First-principles data

| Crystal | Symmetry | Case | Method | Remark | Result |
|---|---|---|---|---|---|
| ZrIrCu | Cmcm, orthorhombic | - | DFT (LDA) | - | N(E) within ~0.2 eV of E_F 0.551 states/eV per atom |
| KHSe | I4mm, tetragonal | - | DFT (LDA) | - | calculated minimum direct energy gap 2.042 eV |
| CdSc₃N | Pm3̄m, cubic | - | DFT-PBEsol | - | cell length a 4.417 Å; ρ_calc 5.034 g/cm3; avg. NN distance r_NN 2.392 Å |
| Ni2CuPb | I4/mmm | - | PET-OMat-S (machine-learned potential) | - | G_VRH 32.27 GPa; Young's modulus (Voigt–Reuss–Hill average) 89.29 GPa; elastic modulus C11 165.1 GPa; elastic modulus C12 103.1 GPa; elastic modulus C13 116.2 GPa; elastic modulus C33 148.1 GPa |
| MnGeN₂ | P6₃/mmc, hexagonal | in the CoGeN₂ lattice | DFT-PBEsol | without LO-TO splitting | highest Γ-point phonon frequency 779 cm⁻¹ |
| Sr₃VBiO₈ | R3m, rhombohedral | - | DFT-HSE06 | - | lowest zone-center optical phonon frequency (negative if imaginary) -165.5 cm⁻¹ |
| PtB | P3̄m1, trigonal | - | PET-OMAD-S (machine-learned potential) | without LO-TO splitting | highest Γ-point phonon frequency 635 cm⁻¹ |
| Ba₄MgTe₅ | R3̄m, rhombohedral | - | DFT-r2SCAN | - | lowest zone-center optical phonon frequency (negative if imaginary) 32.39 cm⁻¹; average ε_∞ 5.834; directionally averaged long-wavelength refractive index 2.415; optical anisotropy Δn (n_e − n_o) 0.003 |
| GeSi₂C₃ | Cm, monoclinic | biaxially strained by +1% in the (001) plane | HSE03 | - | calculated VBM–CBM gap 1.02 eV |
| LaTi2Ir3 | P4/mmm | - | DFT-r2SCAN | - | lowest zone-center optical phonon frequency (negative if imaginary) 70.85 cm⁻¹ |
| Nb₂Mo₂CN₃ | Pm, monoclinic | - | DFT-PBEsol | - | intrinsic resistivity at 300 K 18.2 μΩ·cm |
| δ-Pd2Al3 | P-3m1 | - | SCAN | - | calculated VBM–CBM gap 0.00 eV |
| NaCu₂VSe₄ | P4̄2m, tetragonal | in the AgCu₂VSe₄ lattice | DFT-HSE06 | - | avg. NN distance r_NN 2.378 Å; ⟨d⟩ from the Na site to its 4 NNs 2.660 Å |
| Pd₃InSnSe₂ | R3̄m, rhombohedral | - | DFT-PBEsol | - | ρ_calc 8.747 g/cm3; avg. NN distance r_NN 2.573 Å; cell length a 5.742 Å; unit-cell parameter c 14.18 Å; ⟨d⟩ from the Pd site to its 2 NNs 2.451 Å |
| ordered Sn₀.₂Ge₀.₈S₀.₂Se₀.₈ | R3m, rhombohedral | - | DFT-PBEsol | doubtful: it relaxed to a cell whose proportions differ from the given one's by over 8% | lowest zone-center optical phonon frequency (negative if imaginary) 45.77 cm⁻¹ |
| CaYAsS | R3m | - | DFT-r2SCAN | without LO-TO splitting | highest Γ-point phonon frequency 242 cm⁻¹ |